DFT results

Crystal & Space group & Case & Method & Result \\
\hline
Zr4TiNbN6 & P3m1 & - & BEEF-vdW & density of states within about 0.4 eV of the Fermi level 0.393 states/eV per atom \\
Zr6C3N2 & C2/m & - & DFT (r2SCAN) & density of states within about 0.4 eV of the Fermi level 0.293 states/eV per atom \\
YFe4Ni8 & C2/m & neutral missing iron atom, simulation box of 26 atoms & N12 & density of states within about 0.4 eV of the Fermi level 1.138 states/eV per atom; spin polarisation near the Fermi level -56.05 %; net spin moment of the cell 24.66 μB; largest spin moment on one atom 2.582 μB \\
Ti5In3 & P63/mcm & - & DFT (PBEsol) & density of states within about 0.4 eV of the Fermi level 1.191 states/eV per atom \\
L12 MnNi3 & Pm-3m & Ir substituting for Ni, 1 in 24 & r²SCAN+rVV10 & density of states within about 0.4 eV of the Fermi level 0.688 states/eV per atom; spin polarisation near the Fermi level -15.55 %; net spin moment of the cell 43.31 μB; largest spin moment on one atom 3.599 μB \\
Pr3Tl & Pm-3m & neutral Tl vacancy, 32-atom cell & DFT (PBEsol) & density of states within about 0.4 eV of the Fermi level 5.518 states/eV per atom; spin polarisation near the Fermi level 78.75 %; largest spin moment on one atom 2.403 μB \\
TiNi5As & P4/mmm & neutral arsenic-on-nickel antisite (10-fold site), simulation box of 28 atoms & DFT (r2SCAN) & density of states within about 0.4 eV of the Fermi level 0.590 states/eV per atom \\
ZrTi2Nb2N5 & I4mm & substitutional oxygen impurity at the nitrogen site (next to 5 Ti and 1 Zr), 1 of 25 replaced & hybrid DFT (HSE06) & density of states within about 0.4 eV of the Fermi level 0.315 states/eV per atom \\